First-principles data

| compound | symmetry | case | functional | remark | result |
|---|---|---|---|---|---|
| Cu<sub>16</sub>Ga<sub>15</sub>MoSe<sub>24</sub>S<sub>8</sub> | P1 | - | DFT (r2SCAN) | - | bulk modulus B 73 GPa |
| NaBa4Ga2B8O18Br3 | P42nm | - | DFT (r2SCAN) | - | E<sub>f</sub> -2.69 eV per atom |
| In<sub>2</sub>Se | P-3m1 | - | r2SCAN+rVV10 | - | shear modulus μ 18 GPa; modulus of elasticity in tension 47 GPa |
| Na2ZnSiSe4 | I-4 | (100) surface | DFT (r2SCAN) | on (100), next to Se and Zn | E<sub>a</sub>(H<sub>2</sub>* dissociation, r2SCAN) 1.23 eV; dissociative adsorption barrier of gas-phase H<sub>2</sub> (r2SCAN) 1.141 eV; dissociative chemisorption energy of H<sub>2</sub> with fragments on neighbouring sites at the r²SCAN level 1.09 eV; r2SCAN transition-state energy for H<sub>2</sub> dissociation 1.14 eV |